Relaxed structures from a DFT study of a neutral Y atom on In's site in clean InN(0001)-2×2 with In adatoms

They can include metastable forms and reference structures, such as a clean host or a free molecule. Learned potentials proposed many of the starting structures, and made any amorphous part.

A slab (B3F9H9In62N60Y), relaxed in r2SCAN+rVV10 with the first 45 atoms held:
144
Lattice="12.2549 0 0 -6.1275 10.6131 0 0 0 30" pbc="T T F"
F 0.753 0.077 6
F 2.754 1.078 6
F 8.748 2.382 6
F 6.88 3.615 6
F 8.882 4.616 6
F 2.62 5.92 6
F 0.753 7.153 6
F 2.754 8.154 6
F -3.507 9.457 6
B 2.042 0 6.457
B 8.17 3.538 6.457
B 2.042 7.075 6.457
H 8.17 0 6.987
H -1.021 1.769 6.987
H 5.106 1.769 6.987
H 2.042 3.538 6.987
H -1.021 5.307 6.987
H 5.106 5.307 6.987
H -4.085 7.075 6.987
H -1.021 8.844 6.987
H 5.106 8.844 6.987
N 2.042 0 7.997
N 8.17 0 7.997
N -1.021 1.769 7.997
N 5.106 1.769 7.997
N 2.042 3.538 7.997
N 8.17 3.538 7.997
N -1.021 5.307 7.997
N 5.106 5.307 7.997
N -4.085 7.075 7.997
N 2.042 7.075 7.997
N -1.021 8.844 7.997
N 5.106 8.844 7.997
In 4.085 0 8.685
In 10.213 0 8.685
In 1.021 1.769 8.685
In 7.149 1.769 8.685
In -2.042 3.538 8.685
In 4.085 3.538 8.685
In 1.021 5.307 8.685
In 7.149 5.307 8.685
In -2.043 7.075 8.685
In 4.085 7.075 8.685
In -5.106 8.844 8.685
In 1.021 8.844 8.685
N 4.096 0.003 10.842
N 10.204 0.002 10.835
N 1.024 1.776 10.845
N 7.142 1.76 10.843
N -2.041 3.535 10.845
N 4.086 3.535 10.833
N 1.024 5.292 10.846
N 7.14 5.308 10.845
N -2.04 7.084 10.835
N 4.096 7.067 10.845
N -5.104 8.842 10.845
N 1.013 8.858 10.845
In 2.052 0.005 11.541
In -1.014 1.769 11.544
In 8.162 3.532 11.541
In -1.021 5.306 11.534
In 2.039 7.081 11.518
In 8.166 7.069 11.544
In 5.107 8.843 11.534
In 8.16 0.005 11.567
In 5.107 1.768 11.556
In 2.051 3.532 11.567
In 5.106 5.297 11.567
In -1.022 8.856 11.567
N 2.063 0.009 13.71
N 8.154 0.011 13.728
N -1.007 1.767 13.696
N 5.106 1.771 13.703
N 2.063 3.528 13.728
N 8.153 3.525 13.711
N -1.023 5.309 13.683
N 5.103 5.285 13.728
N 2.035 7.088 13.679
N 8.165 7.063 13.696
N 5.106 8.846 13.683
N -1.025 8.865 13.727
In 10.213 0.001 14.374
In 1.025 1.764 14.425
In 10.21 3.537 14.366
In 1.023 5.311 14.365
In 7.149 5.303 14.423
In -2.044 7.077 14.375
In 4.08 7.076 14.366
In -5.103 8.847 14.366
In 1.02 8.842 14.425
In 4.099 0.03 14.456
In 7.118 1.772 14.453
In 4.101 3.509 14.461
N 10.217 0 16.519
N -2.037 3.537 16.515
N 1.018 5.312 16.513
N -2.046 7.074 16.52
N 4.08 7.081 16.515
N -5.106 8.842 16.514
N 4.119 0.061 16.628
N 1.021 1.763 16.603
N 7.085 1.769 16.625
N 4.116 3.483 16.631
N 7.149 5.306 16.6
N 1.017 8.841 16.603
In 8.192 0.025 17.226
In 11.199 1.768 17.232
In 8.195 3.51 17.23
In 2.05 3.571 17.226
In -1.022 5.308 17.229
In 5.07 5.316 17.229
In 2.058 7.044 17.234
In -4.069 7.106 17.233
In -1.062 8.841 17.239
In 5.109 8.844 17.229
In -4.069 10.575 17.24
In 5.109 1.774 17.577
N -1.023 5.308 19.333
N 5.109 8.843 19.333
N 11.2 1.765 19.41
N 8.255 3.544 19.391
N 1.988 3.602 19.385
N 5.069 5.384 19.39
N 2.056 7.045 19.411
N -4.07 7.103 19.407
N -1.065 8.779 19.399
N -4.121 10.542 19.4
N 2.123 10.599 19.386
In 1.031 1.76 19.76
N 5.132 1.814 19.819
In 7.144 5.298 19.758
In 1.008 8.849 19.761
In 0.978 5.341 20.249
In 4.136 10.594 20.246
In -1.987 3.549 20.253
In -2.061 7.024 20.26
In 4.067 7.129 20.253
In 7.113 8.803 20.262
In 7.543 1.762 20.42
In 3.881 3.877 20.418
In -2.236 10.279 20.478
Y 5.121 1.797 21.916
In -1.029 5.307 22.248
In 5.109 8.839 22.248

A slab (B3F9H9In62N60Y, net moment 1 μB), relaxed in r2SCAN+rVV10 with the first 45 atoms held:
144
Lattice="12.2549 0 0 -6.1275 10.6131 0 0 0 30" pbc="T T F"
F 0.753 0.077 6
F 2.754 1.078 6
F 8.748 2.382 6
F 6.88 3.615 6
F 8.882 4.616 6
F 2.62 5.92 6
F 0.753 7.153 6
F 2.754 8.154 6
F -3.507 9.457 6
B 2.042 0 6.457
B 8.17 3.538 6.457
B 2.042 7.075 6.457
H 8.17 0 6.987
H -1.021 1.769 6.987
H 5.106 1.769 6.987
H 2.042 3.538 6.987
H -1.021 5.307 6.987
H 5.106 5.307 6.987
H -4.085 7.075 6.987
H -1.021 8.844 6.987
H 5.106 8.844 6.987
N 2.042 0 7.997
N 8.17 0 7.997
N -1.021 1.769 7.997
N 5.106 1.769 7.997
N 2.042 3.538 7.997
N 8.17 3.538 7.997
N -1.021 5.307 7.997
N 5.106 5.307 7.997
N -4.085 7.075 7.997
N 2.042 7.075 7.997
N -1.021 8.844 7.997
N 5.106 8.844 7.997
In 4.085 0 8.685
In 10.213 0 8.685
In 1.021 1.769 8.685
In 7.149 1.769 8.685
In -2.042 3.538 8.685
In 4.085 3.538 8.685
In 1.021 5.307 8.685
In 7.149 5.307 8.685
In -2.043 7.075 8.685
In 4.085 7.075 8.685
In -5.106 8.844 8.685
In 1.021 8.844 8.685
N 4.096 0.003 10.845
N 10.204 0.003 10.835
N 1.024 1.776 10.846
N 7.141 1.76 10.845
N -2.041 3.535 10.846
N 4.086 3.536 10.835
N 1.024 5.292 10.847
N 7.14 5.308 10.846
N -2.04 7.084 10.835
N 4.096 7.066 10.847
N -5.104 8.841 10.846
N 1.013 8.858 10.844
In 2.052 0.004 11.537
In -1.015 1.769 11.543
In 8.162 3.531 11.537
In -1.021 5.306 11.532
In 2.039 7.082 11.516
In 8.167 7.069 11.543
In 5.107 8.845 11.532
In 8.16 0.004 11.566
In 5.106 1.769 11.556
In 2.05 3.532 11.568
In 5.107 5.297 11.568
In -1.02 8.855 11.565
N 2.062 0.006 13.71
N 8.154 0.01 13.73
N -1.009 1.767 13.699
N 5.104 1.774 13.709
N 2.06 3.529 13.735
N 8.156 3.524 13.71
N -1.024 5.309 13.683
N 5.106 5.287 13.735
N 2.034 7.09 13.68
N 8.167 7.065 13.699
N 5.106 8.849 13.683
N -1.021 8.864 13.729
In 4.097 0.025 14.444
In 10.211 0.001 14.374
In 1.023 1.759 14.418
In 7.121 1.771 14.445
In -2.043 3.537 14.365
In 1.02 5.315 14.359
In 7.157 5.301 14.418
In -2.041 7.077 14.373
In 4.079 7.081 14.359
In -5.105 8.846 14.364
In 1.022 8.842 14.43
In 4.099 3.514 14.459
N -2.036 3.539 16.518
N 1.012 5.318 16.512
N -2.04 7.075 16.522
N 4.08 7.09 16.511
N 7.144 8.84 16.517
N 4.083 10.612 16.524
N 4.116 0.052 16.623
N 1.016 1.751 16.605
N 7.087 1.768 16.624
N 4.107 3.499 16.646
N 7.165 5.301 16.604
N 1.023 8.839 16.616
In 8.191 0.025 17.236
In 11.193 1.767 17.229
In 8.202 3.501 17.238
In 2.025 3.568 17.195
In -1.024 5.309 17.235
In 5.088 5.337 17.194
In 2.064 7.04 17.242
In -4.062 7.109 17.224
In -1.055 8.838 17.237
In 5.106 8.848 17.234
In -4.068 10.568 17.238
In 5.107 1.766 17.524
N -1.017 5.309 19.345
N 5.1 8.845 19.344
N 8.232 0.003 19.402
N 11.196 1.76 19.409
N 8.259 3.522 19.407
N 1.951 3.592 19.374
N 5.105 5.418 19.373
N 2.068 7.034 19.422
N -4.057 7.105 19.403
N -1.056 8.788 19.404
N -4.115 10.528 19.406
In 1.017 1.734 19.758
N 5.053 1.874 19.807
In 7.181 5.295 19.753
In 1.021 8.841 19.764
In 3.924 3.821 20.116
In 4.125 10.593 20.249
In -1.975 3.546 20.261
In 0.98 5.347 20.289
In -2.048 7.025 20.255
In 4.071 7.134 20.294
In 7.106 8.788 20.257
In 7.527 1.764 20.466
In -2.233 10.271 20.477
Y 5.063 1.834 21.909
In -1.042 5.308 22.277
In 5.126 8.876 22.275

A slab (B3F9H9In62N60Y), relaxed in r2SCAN+rVV10 with the first 45 atoms held:
144
Lattice="12.2549 0 0 -6.1275 10.6131 0 0 0 30" pbc="T T F"
F 0.753 0.077 6
F 2.754 1.078 6
F 8.748 2.382 6
F 6.88 3.615 6
F 8.882 4.616 6
F 2.62 5.92 6
F 0.753 7.153 6
F 2.754 8.154 6
F -3.507 9.457 6
B 2.042 0 6.457
B 8.17 3.538 6.457
B 2.042 7.075 6.457
H 8.17 0 6.987
H -1.021 1.769 6.987
H 5.106 1.769 6.987
H 2.042 3.538 6.987
H -1.021 5.307 6.987
H 5.106 5.307 6.987
H -4.085 7.075 6.987
H -1.021 8.844 6.987
H 5.106 8.844 6.987
N 2.042 0 7.997
N 8.17 0 7.997
N -1.021 1.769 7.997
N 5.106 1.769 7.997
N 2.042 3.538 7.997
N 8.17 3.538 7.997
N -1.021 5.307 7.997
N 5.106 5.307 7.997
N -4.085 7.075 7.997
N 2.042 7.075 7.997
N -1.021 8.844 7.997
N 5.106 8.844 7.997
In 4.085 0 8.685
In 10.213 0 8.685
In 1.021 1.769 8.685
In 7.149 1.769 8.685
In -2.042 3.538 8.685
In 4.085 3.538 8.685
In 1.021 5.307 8.685
In 7.149 5.307 8.685
In -2.043 7.075 8.685
In 4.085 7.075 8.685
In -5.106 8.844 8.685
In 1.021 8.844 8.685
N 4.093 0.001 10.846
N 10.211 0.002 10.835
N 1.018 1.778 10.843
N 7.144 1.762 10.846
N -2.036 3.536 10.846
N 4.084 3.54 10.836
N 1.021 5.296 10.846
N 7.142 5.313 10.843
N -2.044 7.078 10.835
N 4.094 7.071 10.846
N 7.148 8.838 10.846
N 1.017 8.852 10.842
In 2.042 0.004 11.531
In 8.167 3.54 11.531
In -1.02 5.305 11.544
In 2.041 7.077 11.527
In 5.107 8.842 11.544
In -1.017 1.77 11.554
In 5.106 1.77 11.552
In 2.043 3.534 11.563
In 5.109 5.305 11.563
In 8.167 7.072 11.554
In -1.018 8.847 11.554
In 2.038 10.612 11.554
N 2.041 0.009 13.699
N -1.013 1.768 13.711
N 5.103 1.774 13.707
N 2.045 3.53 13.725
N 8.163 3.544 13.699
N -1.02 5.307 13.697
N 5.112 5.301 13.725
N 2.04 7.081 13.693
N 8.167 7.069 13.712
N -1.016 8.847 13.711
N 5.105 8.844 13.696
N 2.037 10.61 13.711
In 4.084 0.004 14.396
In 1.021 1.764 14.435
In 7.146 1.772 14.396
In 4.087 3.533 14.422
In 10.209 3.54 14.384
In 1.022 5.311 14.389
In 7.153 5.305 14.436
In -2.04 7.074 14.387
In 4.081 7.078 14.389
In -5.107 8.849 14.385
In 1.023 8.841 14.425
In 4.085 10.61 14.388
N 10.208 3.543 16.54
N 1.017 5.311 16.546
N -2.035 7.073 16.537
N 4.083 7.081 16.546
N -5.109 8.85 16.541
N 4.082 10.606 16.537
N 4.09 0.005 16.556
N 1.011 1.763 16.626
N 7.14 1.767 16.556
N 4.089 3.531 16.589
N 7.159 5.312 16.626
N 1.023 8.839 16.605
In 8.186 0.019 17.248
In 11.182 1.766 17.244
In 2.038 3.565 17.249
In 5.084 5.324 17.249
In -4.056 7.119 17.244
In 5.113 1.755 17.298
In 8.187 3.505 17.259
In -1.024 5.307 17.261
In 2.057 7.051 17.266
In -1.047 8.838 17.251
In 5.107 8.848 17.262
In -4.066 10.582 17.259
N 8.182 0.034 19.428
N 5.08 1.813 19.442
N 11.157 1.762 19.429
N 8.185 3.51 19.448
N 2.026 3.553 19.442
N -1.028 5.309 19.368
N 5.102 5.33 19.442
N 2.06 7.046 19.449
N -4.04 7.139 19.43
N -1.057 8.848 19.431
N 5.108 8.853 19.369
N -4.069 10.586 19.448
In 0.969 1.751 19.787
In 7.19 5.343 19.786
In 1.017 8.851 19.845
In 7.17 1.769 20.278
In -2.041 3.538 20.291
Y 4.068 3.57 20.282
In 0.992 5.319 20.286
In -2.023 7.081 20.273
In 4.089 7.109 20.286
In 7.148 8.843 20.294
In -2.055 10.593 20.277
In 4.067 10.602 20.271
In -1.051 5.305 22.262
In 5.123 8.88 22.263
In 5.286 1.453 22.414

A slab (B3F9H9In62N60Y, net moment 1 μB), relaxed in r2SCAN+rVV10 with the first 45 atoms held:
144
Lattice="12.2549 0 0 -6.1275 10.6131 0 0 0 30" pbc="T T F"
F 0.753 0.077 6
F 2.754 1.078 6
F 8.748 2.382 6
F 6.88 3.615 6
F 8.882 4.616 6
F 2.62 5.92 6
F 0.753 7.153 6
F 2.754 8.154 6
F -3.507 9.457 6
B 2.042 0 6.457
B 8.17 3.538 6.457
B 2.042 7.075 6.457
H 8.17 0 6.987
H -1.021 1.769 6.987
H 5.106 1.769 6.987
H 2.042 3.538 6.987
H -1.021 5.307 6.987
H 5.106 5.307 6.987
H -4.085 7.075 6.987
H -1.021 8.844 6.987
H 5.106 8.844 6.987
N 2.042 0 7.997
N 8.17 0 7.997
N -1.021 1.769 7.997
N 5.106 1.769 7.997
N 2.042 3.538 7.997
N 8.17 3.538 7.997
N -1.021 5.307 7.997
N 5.106 5.307 7.997
N -4.085 7.075 7.997
N 2.042 7.075 7.997
N -1.021 8.844 7.997
N 5.106 8.844 7.997
In 4.085 0 8.685
In 10.213 0 8.685
In 1.021 1.769 8.685
In 7.149 1.769 8.685
In -2.042 3.538 8.685
In 4.085 3.538 8.685
In 1.021 5.307 8.685
In 7.149 5.307 8.685
In -2.043 7.075 8.685
In 4.085 7.075 8.685
In -5.106 8.844 8.685
In 1.021 8.844 8.685
N 4.094 0.001 10.847
N 10.211 0.002 10.835
N 1.018 1.778 10.843
N 7.144 1.761 10.847
N -2.036 3.536 10.846
N 4.084 3.539 10.836
N 1.021 5.296 10.846
N 7.142 5.314 10.843
N -2.043 7.078 10.835
N 4.094 7.07 10.847
N 7.147 8.837 10.846
N 1.017 8.852 10.842
In 2.042 0.004 11.53
In 8.167 3.54 11.53
In -1.019 5.305 11.543
In 2.041 7.077 11.528
In 5.106 8.842 11.543
In -1.017 1.77 11.553
In 5.106 1.77 11.552
In 2.043 3.534 11.562
In 5.109 5.304 11.562
In 8.167 7.072 11.553
In -1.018 8.847 11.554
In 2.039 10.611 11.555
N 2.04 0.009 13.699
N -1.014 1.768 13.712
N 5.104 1.774 13.709
N 2.045 3.53 13.724
N 8.164 3.545 13.7
N -1.019 5.308 13.696
N 5.112 5.3 13.724
N 2.039 7.082 13.695
N 8.168 7.069 13.711
N -1.015 8.847 13.713
N 5.105 8.844 13.697
N 2.037 10.61 13.713
In 4.083 0.004 14.394
In 1.02 1.766 14.433
In 7.147 1.773 14.394
In -2.045 3.541 14.382
In 4.087 3.534 14.422
In 1.022 5.31 14.389
In 7.152 5.306 14.432
In -2.04 7.074 14.387
In 4.082 7.077 14.388
In -5.108 8.848 14.382
In 1.023 8.841 14.426
In 4.085 10.61 14.388
N -2.045 3.544 16.539
N 1.018 5.308 16.547
N -2.035 7.071 16.539
N 4.085 7.079 16.546
N 7.144 8.849 16.539
N 4.084 10.605 16.54
N 4.086 0.004 16.556
N 1.01 1.764 16.624
N 7.144 1.77 16.557
N 4.088 3.53 16.592
N 7.158 5.314 16.623
N 1.023 8.84 16.611
In 8.189 0.021 17.244
In 11.182 1.768 17.246
In -4.058 7.12 17.244
In -1.049 8.838 17.245
In 5.114 1.754 17.287
In 8.19 3.513 17.252
In 2.038 3.563 17.254
In -1.022 5.306 17.263
In 5.085 5.323 17.253
In 2.06 7.046 17.261
In 5.107 8.845 17.263
In -4.073 10.583 17.253
N 8.184 0.036 19.428
N 5.088 1.799 19.435
N 11.153 1.763 19.433
N 2.031 3.547 19.449
N 8.191 3.523 19.444
N -1.023 5.31 19.371
N 5.103 5.322 19.448
N 2.06 7.045 19.444
N -4.039 7.143 19.428
N -1.059 8.846 19.428
N 5.103 8.85 19.371
N -4.082 10.586 19.446
In 0.963 1.754 19.798
In 7.189 5.351 19.796
In 1.018 8.848 19.826
In 7.179 1.783 20.242
In -2.069 10.59 20.242
In -2.036 3.544 20.288
Y 4.074 3.558 20.29
In 0.998 5.317 20.289
In -2.027 7.08 20.284
In 4.087 7.103 20.286
In 7.14 8.84 20.292
In 4.069 10.601 20.281
In -1.041 5.309 22.268
In 5.119 8.871 22.267
In 5.34 1.363 22.373

A slab (B3F9H9In62N60Y), relaxed in r2SCAN+rVV10 with the first 45 atoms held:
144
Lattice="12.2549 0 0 -6.1275 10.6131 0 0 0 30" pbc="T T F"
F 0.753 0.077 6
F 2.754 1.078 6
F 8.748 2.382 6
F 6.88 3.615 6
F 8.882 4.616 6
F 2.62 5.92 6
F 0.753 7.153 6
F 2.754 8.154 6
F -3.507 9.457 6
B 2.042 0 6.457
B 8.17 3.538 6.457
B 2.042 7.075 6.457
H 8.17 0 6.987
H -1.021 1.769 6.987
H 5.106 1.769 6.987
H 2.042 3.538 6.987
H -1.021 5.307 6.987
H 5.106 5.307 6.987
H -4.085 7.075 6.987
H -1.021 8.844 6.987
H 5.106 8.844 6.987
N 2.042 0 7.997
N 8.17 0 7.997
N -1.021 1.769 7.997
N 5.106 1.769 7.997
N 2.042 3.538 7.997
N 8.17 3.538 7.997
N -1.021 5.307 7.997
N 5.106 5.307 7.997
N -4.085 7.075 7.997
N 2.042 7.075 7.997
N -1.021 8.844 7.997
N 5.106 8.844 7.997
In 4.085 0 8.685
In 10.213 0 8.685
In 1.021 1.769 8.685
In 7.149 1.769 8.685
In -2.042 3.538 8.685
In 4.085 3.538 8.685
In 1.021 5.307 8.685
In 7.149 5.307 8.685
In -2.043 7.075 8.685
In 4.085 7.075 8.685
In -5.106 8.844 8.685
In 1.021 8.844 8.685
N 10.21 0 10.833
N 1.016 1.777 10.839
N 7.147 1.761 10.847
N -2.035 3.538 10.844
N 4.086 3.539 10.833
N 1.018 5.301 10.844
N 7.144 5.314 10.842
N -2.043 7.077 10.837
N 4.093 7.074 10.848
N 7.145 8.834 10.843
N 1.016 8.852 10.843
N -2.032 10.611 10.844
In 2.042 0.001 11.524
In -1.02 1.77 11.55
In 2.041 3.537 11.55
In 8.169 3.541 11.533
In 2.04 7.078 11.533
In 5.106 1.768 11.553
In -1.02 5.305 11.553
In 5.11 5.307 11.559
In 8.167 7.072 11.559
In -1.017 8.845 11.559
In 5.107 8.845 11.553
In 2.04 10.609 11.559
N 2.04 0.004 13.682
N -1.018 1.768 13.7
N 5.101 1.771 13.707
N 2.042 3.534 13.699
N 8.166 3.546 13.699
N -1.02 5.305 13.707
N 5.114 5.304 13.716
N 2.037 7.082 13.699
N 8.166 7.069 13.715
N -1.014 8.844 13.716
N 5.107 8.85 13.706
N 2.041 10.605 13.716
In 4.075 0 14.398
In 10.215 0.006 14.406
In 1.023 1.766 14.411
In 7.148 1.772 14.389
In 4.078 3.538 14.407
In 10.212 3.532 14.398
In 1.027 5.304 14.399
In 7.151 5.304 14.44
In -2.042 7.073 14.398
In 4.083 7.078 14.389
In 1.023 8.842 14.44
In -5.101 8.853 14.398
N 7.145 1.77 16.543
N -2.041 7.073 16.549
N 4.085 7.079 16.543
N 10.217 0.013 16.557
N 1.022 1.769 16.563
N 4.07 3.539 16.559
N 10.217 3.525 16.552
N 1.029 5.296 16.553
N 7.15 5.307 16.626
N 1.022 8.845 16.626
N -5.098 8.856 16.551
N -2.057 10.612 16.552
In 5.1 1.767 17.246
In -1.018 5.3 17.247
In 5.109 8.848 17.245
In 2.038 0.007 17.294
In 8.189 0.035 17.261
In -1.012 1.77 17.292
In 2.037 3.531 17.297
In 8.189 3.505 17.26
In 5.068 5.307 17.258
In 2.061 7.041 17.261
In -4.067 7.111 17.262
In -1.059 8.847 17.259
N 5.112 8.853 19.348
N 2.034 0.022 19.445
N -0.997 1.773 19.443
N 5.099 1.77 19.351
N 8.176 3.501 19.449
N -1.017 5.301 19.351
N 5.071 5.327 19.448
N 2.076 7.054 19.45
N -1.056 8.832 19.448
N 8.177 0.045 19.455
N 2.033 3.523 19.45
N -4.051 7.105 19.454
In 7.15 5.311 19.828
In 1.024 8.848 19.828
In 10.218 0.021 20.223
In 10.21 3.52 20.234
In 4.076 3.552 20.222
In 1.038 5.305 20.232
In -5.091 8.859 20.228
In -2.057 10.602 20.238
In 7.114 1.776 20.277
In -2.019 7.05 20.273
In 4.102 7.106 20.284
Y 1.022 1.77 20.365
In 5.017 1.763 22.212
In -0.989 5.224 22.212
In 5.139 8.904 22.212

A slab (B3F9H9In62N60Y), relaxed in r2SCAN+rVV10 with the first 45 atoms held:
144
Lattice="12.2549 0 0 -6.1275 10.6131 0 0 0 30" pbc="T T F"
F 0.753 0.077 6
F 2.754 1.078 6
F 8.748 2.382 6
F 6.88 3.615 6
F 8.882 4.616 6
F 2.62 5.92 6
F 0.753 7.153 6
F 2.754 8.154 6
F -3.507 9.457 6
B 2.042 0 6.457
B 8.17 3.538 6.457
B 2.042 7.075 6.457
H 8.17 0 6.987
H -1.021 1.769 6.987
H 5.106 1.769 6.987
H 2.042 3.538 6.987
H -1.021 5.307 6.987
H 5.106 5.307 6.987
H -4.085 7.075 6.987
H -1.021 8.844 6.987
H 5.106 8.844 6.987
N 2.042 0 7.997
N 8.17 0 7.997
N -1.021 1.769 7.997
N 5.106 1.769 7.997
N 2.042 3.538 7.997
N 8.17 3.538 7.997
N -1.021 5.307 7.997
N 5.106 5.307 7.997
N -4.085 7.075 7.997
N 2.042 7.075 7.997
N -1.021 8.844 7.997
N 5.106 8.844 7.997
In 4.085 0 8.685
In 10.213 0 8.685
In 1.021 1.769 8.685
In 7.149 1.769 8.685
In -2.042 3.538 8.685
In 4.085 3.538 8.685
In 1.021 5.307 8.685
In 7.149 5.307 8.685
In -2.043 7.075 8.685
In 4.085 7.075 8.685
In -5.106 8.844 8.685
In 1.021 8.844 8.685
N 4.095 0.002 10.85
N 10.212 0.003 10.833
N 1.015 1.777 10.839
N 7.142 1.761 10.85
N -2.033 3.535 10.844
N 4.086 3.536 10.839
N 1.019 5.3 10.844
N 7.144 5.315 10.839
N -2.045 7.077 10.833
N 4.092 7.074 10.844
N 7.147 8.835 10.844
N 1.017 8.851 10.839
In 2.039 0.003 11.528
In 8.169 3.543 11.528
In -1.021 5.306 11.547
In 2.04 7.079 11.532
In 5.107 8.844 11.546
In -1.017 1.77 11.558
In 5.107 1.768 11.573
In 2.038 3.535 11.553
In 5.111 5.309 11.554
In 8.167 7.072 11.558
In -1.017 8.843 11.554
In 2.041 10.608 11.553
N 2.028 0.006 13.69
N -1.012 1.768 13.714
N 5.105 1.771 13.741
N 2.03 3.533 13.706
N 8.172 3.553 13.69
N -1.023 5.309 13.696
N 5.117 5.315 13.707
N 2.037 7.085 13.697
N 8.166 7.067 13.714
N -1.011 8.833 13.707
N 5.105 8.846 13.696
N 2.047 10.599 13.706
In 1.025 1.767 14.441
In 7.178 1.772 14.389
In -2.041 3.54 14.392
In 4.07 3.562 14.398
In 1.018 5.313 14.392
In 7.149 5.303 14.441
In -2.044 7.07 14.401
In 4.081 7.082 14.391
In 1.022 8.844 14.441
In 7.145 8.844 14.393
In -2.06 10.59 14.389
In 4.09 10.611 14.401
N 7.231 1.77 16.534
N -2.02 3.542 16.543
N 4.043 3.609 16.541
N 1.005 5.326 16.544
N 4.075 7.098 16.543
N 7.133 8.828 16.545
N -2.085 10.543 16.534
N 1.03 1.77 16.627
N 7.145 5.3 16.627
N -2.051 7.054 16.551
N 1.018 8.853 16.627
N 4.108 10.608 16.55
In 8.219 0.025 17.271
Y 5.107 1.769 17.26
In 11.207 1.77 17.263
In 8.219 3.515 17.269
In 2.036 3.594 17.271
In -1.022 5.305 17.274
In 5.062 5.34 17.267
In -4.072 7.101 17.267
In 2.055 7.053 17.265
In -1.065 8.816 17.267
In 5.106 8.842 17.275
In -4.09 10.56 17.269
N 5.107 1.771 19.421
N 11.199 1.771 19.447
N -1.022 5.307 19.377
N 2.06 7.047 19.448
N 5.107 8.844 19.377
N 8.196 0.04 19.463
N 8.192 3.507 19.456
N 2.061 3.582 19.463
N 5.068 5.312 19.455
N -4.064 7.113 19.455
N -1.06 8.848 19.456
N -4.064 10.582 19.457
In 1.026 1.774 19.824
In 7.15 5.309 19.825
In 1.022 8.852 19.824
In 10.228 0 20.283
In 7.161 1.775 20.316
In -2.038 3.535 20.292
In 4.083 3.553 20.31
In 1.013 5.321 20.286
In -2.037 7.074 20.28
In 4.079 7.079 20.293
In 7.144 8.849 20.282
In -2.049 10.602 20.326
In 5.101 1.768 22.268
In -1.039 5.293 22.257
In 5.103 8.826 22.256

A slab (B3F9H9In62N60Y), relaxed in r2SCAN+rVV10 with the first 45 atoms held:
144
Lattice="12.2549 0 0 -6.1275 10.6131 0 0 0 30" pbc="T T F"
F 0.753 0.077 6
F 2.754 1.078 6
F 8.748 2.382 6
F 6.88 3.615 6
F 8.882 4.616 6
F 2.62 5.92 6
F 0.753 7.153 6
F 2.754 8.154 6
F -3.507 9.457 6
B 2.042 0 6.457
B 8.17 3.538 6.457
B 2.042 7.075 6.457
H 8.17 0 6.987
H -1.021 1.769 6.987
H 5.106 1.769 6.987
H 2.042 3.538 6.987
H -1.021 5.307 6.987
H 5.106 5.307 6.987
H -4.085 7.075 6.987
H -1.021 8.844 6.987
H 5.106 8.844 6.987
N 2.042 0 7.997
N 8.17 0 7.997
N -1.021 1.769 7.997
N 5.106 1.769 7.997
N 2.042 3.538 7.997
N 8.17 3.538 7.997
N -1.021 5.307 7.997
N 5.106 5.307 7.997
N -4.085 7.075 7.997
N 2.042 7.075 7.997
N -1.021 8.844 7.997
N 5.106 8.844 7.997
In 4.085 0 8.685
In 10.213 0 8.685
In 1.021 1.769 8.685
In 7.149 1.769 8.685
In -2.042 3.538 8.685
In 4.085 3.538 8.685
In 1.021 5.307 8.685
In 7.149 5.307 8.685
In -2.043 7.075 8.685
In 4.085 7.075 8.685
In -5.106 8.844 8.685
In 1.021 8.844 8.685
N 10.212 0.001 10.834
N 1.018 1.779 10.845
N 7.148 1.761 10.844
N -2.035 3.535 10.844
N 4.081 3.539 10.838
N 1.02 5.296 10.849
N 7.146 5.314 10.841
N -2.044 7.078 10.834
N 4.094 7.075 10.843
N 7.146 8.836 10.845
N 1.015 8.853 10.841
N -2.035 10.61 10.844
In 2.041 0.002 11.53
In 5.108 1.766 11.546
In 8.169 3.54 11.532
In -1.023 5.306 11.545
In 2.042 7.08 11.526
In -1.018 1.769 11.556
In 2.04 3.534 11.575
In 5.111 5.309 11.552
In 8.167 7.073 11.555
In -1.018 8.845 11.558
In 5.107 8.844 11.55
In 2.041 10.61 11.555
N 2.038 0.001 13.694
N -1.019 1.764 13.711
N 5.112 1.762 13.697
N 2.041 3.532 13.744
N 8.169 3.543 13.698
N -1.033 5.31 13.696
N 5.12 5.312 13.706
N 2.041 7.092 13.688
N 8.167 7.07 13.71
N -1.017 8.845 13.715
N 5.105 8.845 13.704
N 2.042 10.607 13.71
In 4.079 0.002 14.397
In 1.013 1.749 14.437
In 7.153 1.77 14.392
In -2.042 3.537 14.397
In 4.111 3.537 14.393
In 1.009 5.332 14.383
In 7.156 5.305 14.432
In -2.046 7.077 14.401
In 4.081 7.075 14.392
In 1.021 8.846 14.432
In 7.147 8.844 14.394
In 4.084 10.609 14.404
N 7.167 1.764 16.547
N 4.152 3.535 16.536
N 0.985 5.365 16.528
N 4.079 7.067 16.55
N 7.138 8.83 16.549
N 4.074 0.008 16.553
N 0.995 1.722 16.618
N -2.032 3.533 16.553
N 7.17 5.307 16.614
N -2.057 7.088 16.553
N 1.012 8.862 16.614
N 4.077 10.596 16.556
In 8.187 0.025 17.272
In 11.189 1.747 17.276
In 5.133 1.762 17.264
In 8.195 3.508 17.261
Y 2.06 3.572 17.292
In -1.039 5.326 17.265
In 5.103 5.308 17.256
In -4.074 7.104 17.271
In 2.044 7.073 17.258
In 5.101 8.833 17.268
In -1.059 8.852 17.26
In -4.083 10.563 17.277
N 5.093 1.759 19.375
N 8.188 3.499 19.446
N -1.02 5.289 19.374
N 5.065 5.288 19.448
N 2.046 7.028 19.448
N -1.064 8.84 19.445
N 5.097 8.827 19.376
N 8.183 0.019 19.457
N 11.187 1.75 19.464
N -4.076 7.098 19.456
N -4.078 10.562 19.464
N 2.048 3.546 19.572
In 7.145 5.295 19.839
In 1.013 8.833 19.84
In 1.006 1.741 19.903
In 7.145 1.766 20.263
In 4.102 3.523 20.338
In 10.213 3.527 20.281
In 1.001 5.313 20.346
In -2.043 7.069 20.261
In 4.073 7.056 20.259
In 7.134 8.828 20.292
In -2.052 10.606 20.28
In 4.079 10.592 20.287
In 5.145 1.706 22.261
In -1.095 5.311 22.262
In 5.079 8.797 22.257
